Calculated properties

We ran r²SCAN on N$_8$SiTi$_7$ (Fm$\bar{3}$m) and found that its direction-averaged coefficient of linear thermal expansion (CLTE) at 300 K is 8.4 ×10⁻⁶ K⁻¹, its average linear CTE (300–1000 K) is 10.3 ×10⁻⁶ K⁻¹, its coefficient of thermal expansion at 300 K in the full quasiharmonic approximation is 8.9 ×10⁻⁶ K⁻¹, its electronic component α$_e$ of the coefficient of thermal expansion is 0.2 ×10⁻⁶ K⁻¹, its average Gruneisen parameter at 300 K is 2.10 and its thermal pressure slope α$_V$·K$_T$ at 300 K is 7.0 MPa/K. We ran r²SCAN on CoP$_2$W (P6$_3$/mmc) and found that its direction-averaged coefficient of linear thermal expansion (CLTE) at 300 K is 6.5 ×10⁻⁶ K⁻¹, its average linear CTE (300–1000 K) is 7.4 ×10⁻⁶ K⁻¹, its coefficient of thermal expansion at 300 K in the full quasiharmonic approximation is 6.7 ×10⁻⁶ K⁻¹, its electronic component α$_e$ of the coefficient of thermal expansion is 0.1 ×10⁻⁶ K⁻¹, its average Gruneisen parameter at 300 K is 1.58 and its thermal pressure slope α$_V$·K$_T$ at 300 K is 4.4 MPa/K. We ran r²SCAN on Al (Fm-3m) and found that its direction-averaged coefficient of linear thermal expansion (CLTE) at 300 K is 17.0 ×10⁻⁶ K⁻¹, its average linear CTE (300–1000 K) is 18.5 ×10⁻⁶ K⁻¹, its coefficient of thermal expansion at 300 K in the full quasiharmonic approximation is 18.6 ×10⁻⁶ K⁻¹, its electronic component α$_e$ of the coefficient of thermal expansion is 0.2 ×10⁻⁶ K⁻¹, its average Gruneisen parameter at 300 K is 1.94 and its thermal pressure slope α$_V$·K$_T$ at 300 K is 4.6 MPa/K. Experiment gives it a linear thermal expansion coefficient of 23.6 10⁻⁶/K (wire) and a Grüneisen parameter of 2.2. We ran r²SCAN on SV (P6$_3$/mmc) and found that its direction-averaged coefficient of linear thermal expansion (CLTE) at 300 K is 10.1 ×10⁻⁶ K⁻¹, its average linear CTE (300–1000 K) is 11.1 ×10⁻⁶ K⁻¹, its coefficient of thermal expansion at 300 K in the full quasiharmonic approximation is 10.5 ×10⁻⁶ K⁻¹, its average Gruneisen parameter at 300 K is 1.22, its thermal pressure slope α$_V$·K$_T$ at 300 K is 2.8 MPa/K and its zero-point lattice expansion ΔV/V is 0.65 % of volume.